DFT results

Calculations on triclinic CaSeO₂ (P1, #1) with PBEsol, fully quasi-harmonic yield a mean linear thermal expansion at 300 K in the full quasi-harmonic approximation by PBEsol of 26.5 10⁻⁶/K. Calculations on cubic magnesium rhodium arsenide Mg₄Rh₇As₆ (Im-3m, #229) with DFT (PBEsol) yield a mean linear thermal expansion at 300 K in the full quasi-harmonic approximation by PBEsol of 11.5 10⁻⁶/K and a share of the other modes' expansion at 300 K that stiffening modes cancel, by PBEsol of 0.0 %. Calculations on hexagonal lanthanum vanadium antimonide La₃VSb₅ (P6₃/mcm, #193) with DFT (PBEsol) yield a mean linear thermal expansion at 300 K in the full quasi-harmonic approximation by PBEsol of 14.9 10⁻⁶/K and a share of the other modes' expansion at 300 K that stiffening modes cancel, by PBEsol of 0.0 %. With PBEsol, fully quasi-harmonic, we obtain for PdCu3N (Pm-3m) a mean linear thermal expansion at 300 K in the full quasi-harmonic approximation by PBEsol of 11.5 10⁻⁶/K. With PBEsol, fully quasi-harmonic, we obtain for tetragonal hafnium molybdenum boride Hf₂MoB₂ (P4/mbm, #127) a mean linear thermal expansion at 300 K in the full quasi-harmonic approximation by PBEsol of 6.1 10⁻⁶/K. Calculations on Zr5NiBi3 (P63/mcm) with DFT (PBEsol) yield a mean linear thermal expansion at 300 K in the full quasi-harmonic approximation by PBEsol of 11.5 10⁻⁶/K and a share of the other modes' expansion at 300 K that stiffening modes cancel, by PBEsol of 0.0 %. With DFT (PBEsol), we obtain for tetragonal cadmium tin antimonide CdSnSb₂ (P-4m2, #115) a mean linear thermal expansion at 300 K in the full quasi-harmonic approximation by PBEsol of 5.7 10⁻⁶/K and a share of the other modes' expansion at 300 K that stiffening modes cancel, by PBEsol of 42 %. Calculations on rock salt holmium antimonide with DFT (PBEsol) yield a mean linear thermal expansion at 300 K in the full quasi-harmonic approximation by PBEsol of 10.6 10⁻⁶/K. Calculations on rhombohedral Zr₃B₄C (R-3m, #166) with DFT (PBEsol) yield a mean linear thermal expansion at 300 K in the full quasi-harmonic approximation by PBEsol of 5.2 10⁻⁶/K and a share of the other modes' expansion at 300 K that stiffening modes cancel, by PBEsol of 0.0 %. With PBEsol, fully quasi-harmonic, we obtain for tetragonal LaB₂C₂ (P4/mbm, #127) a mean linear thermal expansion at 300 K in the full quasi-harmonic approximation by PBEsol of 5.4 10⁻⁶/K. Calculations on orthorhombic zirconium arsenide Zr₃As (Pnma, #62) with DFT (PBEsol) yield a mean linear thermal expansion at 300 K in the full quasi-harmonic approximation by PBEsol of 7.7 10⁻⁶/K, a share of the other modes' expansion at 300 K that stiffening modes cancel, by PBEsol of 0.0 % and a mismatch with 8 × 10⁻⁶/K of the mean linear thermal expansion from 300 to 1000 K by PBEsol of 0.1 10⁻⁶/K. With DFT (PBEsol), we obtain for hexagonal Pd₃Lu₃SbAs₂ (P-62m, #189) a mean linear thermal expansion at 300 K in the full quasi-harmonic approximation by PBEsol of 14.1 10⁻⁶/K and a share of the other modes' expansion at 300 K that stiffening modes cancel, by PBEsol of 0.0 %. With PBEsol, fully quasi-harmonic, we obtain for orthorhombic Ru₂ThSiC (Cmcm, #63) a mean linear thermal expansion at 300 K in the full quasi-harmonic approximation by PBEsol of 5.9 10⁻⁶/K. With PBEsol, fully quasi-harmonic, we obtain for rhombohedral Y₄Se₃S₃ (R32, #155) a mean linear thermal expansion at 300 K in the full quasi-harmonic approximation by PBEsol of 6.3 10⁻⁶/K. Calculations on tetragonal CuThPO (P4/nmm, #129) with PBEsol, fully quasi-harmonic yield a mean linear thermal expansion at 300 K in the full quasi-harmonic approximation by PBEsol of 10.2 10⁻⁶/K. With PBEsol, fully quasi-harmonic, we obtain for tetragonal tantalum molybdenum boride Ta₂MoB₂ (P4/mbm, #127) a mean linear thermal expansion at 300 K in the full quasi-harmonic approximation by PBEsol of 4.9 10⁻⁶/K. Calculations on Ba2Cu3P4 (Ibam) with DFT (PBEsol) yield a mean linear thermal expansion at 300 K in the full quasi-harmonic approximation by PBEsol of 16.7 10⁻⁶/K and a share of the other modes' expansion at 300 K that stiffening modes cancel, by PBEsol of 0.0 %. Calculations on monoclinic Tm-Cd-Zn compound Tm₂Cd₅Zn₂ (C2/m, #12) with DFT (PBEsol) yield a mean linear thermal expansion at 300 K in the full quasi-harmonic approximation by PBEsol of 21.9 10⁻⁶/K, a share of the other modes' expansion at 300 K that stiffening modes cancel, by PBEsol of 0.0 % and a mismatch with 21 × 10⁻⁶/K of the mean linear thermal expansion at 300 K by PBEsol of 1.9 10⁻⁶/K. With PBEsol, fully quasi-harmonic, we obtain for Ti2CH (R-3m) a mean linear thermal expansion at 300 K in the full quasi-harmonic approximation by PBEsol of 5.4 10⁻⁶/K. With DFT (PBEsol), we obtain for tetragonal ThSbTe (P4/nmm, #129) a mean linear thermal expansion at 300 K in the full quasi-harmonic approximation by PBEsol of 10.8 10⁻⁶/K, a share of the other modes' expansion at 300 K that stiffening modes cancel, by PBEsol of 0.0 % and a mismatch with 8 × 10⁻⁶/K of the mean linear thermal expansion from 300 to 1000 K by PBEsol of 2.4 10⁻⁶/K. With DFT (PBEsol), we obtain for BaRhP (P213) a mean linear thermal expansion at 300 K in the full quasi-harmonic approximation by PBEsol of 8.7 10⁻⁶/K and a share of the other modes' expansion at 300 K that stiffening modes cancel, by PBEsol of 0.0 %. Calculations on tetragonal niobium diboride (I4₁/amd, #141) with PBEsol, fully quasi-harmonic yield a mean linear thermal expansion at 300 K in the full quasi-harmonic approximation by PBEsol of 5.9 10⁻⁶/K. Experimentally, NbB2 (P6/mmm) has a linear thermal expansion coefficient of 8 10⁻⁶/K (300 to 1300 K). Calculations on LiZn2 (Cmmm) with PBEsol, fully quasi-harmonic yield a mean linear thermal expansion at 300 K in the full quasi-harmonic approximation by PBEsol of 33.7 10⁻⁶/K. With DFT (PBEsol), we obtain for trigonal Ba-Sn compound BaSn₂ (P-3m1, #164) a mean linear thermal expansion at 300 K in the full quasi-harmonic approximation by PBEsol of 15.7 10⁻⁶/K and an adiabatic warming under pressure at 300 K by PBEsol of 11.0 K/GPa. Calculations on ZrBeSi (I41md) with PBEsol, fully quasi-harmonic yield a mean linear thermal expansion at 300 K in the full quasi-harmonic approximation by PBEsol of 7.3 10⁻⁶/K. With DFT (PBEsol), we obtain for YRu2B2 (Fddd) a mean linear thermal expansion at 300 K in the full quasi-harmonic approximation by PBEsol of 5.0 10⁻⁶/K and a share of the other modes' expansion at 300 K that stiffening modes cancel, by PBEsol of 4 %. Calculations on hexagonal Th₅SiBi₃ (P6₃/mcm, #193) with DFT (PBEsol) yield a mean linear thermal expansion at 300 K in the full quasi-harmonic approximation by PBEsol of 10.0 10⁻⁶/K, a share of the other modes' expansion at 300 K that stiffening modes cancel, by PBEsol of 0.0 % and a mismatch with 8 × 10⁻⁶/K of the mean linear thermal expansion from 300 to 1000 K by PBEsol of 1.7 10⁻⁶/K. Calculations on tetragonal Na-Mg-Tl-Pb compound NaMg₄Tl₄Pb (P4/m, #83) with DFT (PBEsol) yield a mean linear thermal expansion at 300 K in the full quasi-harmonic approximation by PBEsol of 35.3 10⁻⁶/K, a share of the other modes' expansion at 300 K that stiffening modes cancel, by PBEsol of 0.0 % and an adiabatic warming under pressure at 300 K by PBEsol of 15.4 K/GPa. With DFT (PBEsol), we obtain for tetragonal magnesium titanium iridium boride Mg₂TiIr₅B₂ (P4/mbm, #127) a mean linear thermal expansion at 300 K in the full quasi-harmonic approximation by PBEsol of 7.7 10⁻⁶/K and a share of the other modes' expansion at 300 K that stiffening modes cancel, by PBEsol of 0.0 %. Calculations on Zn7Al (Fm-3m) with PBEsol, fully quasi-harmonic yield a mean linear thermal expansion at 300 K in the full quasi-harmonic approximation by PBEsol of 32.5 10⁻⁶/K. Calculations on CaPtAs (I41md) with PBEsol, fully quasi-harmonic yield a mean linear thermal expansion at 300 K in the full quasi-harmonic approximation by PBEsol of 12.2 10⁻⁶/K. With DFT (PBEsol), we obtain for La2Al3Ge4 (Cmce) a mean linear thermal expansion at 300 K in the full quasi-harmonic approximation by PBEsol of 17.1 10⁻⁶/K and a share of the other modes' expansion at 300 K that stiffening modes cancel, by PBEsol of 0.0 %.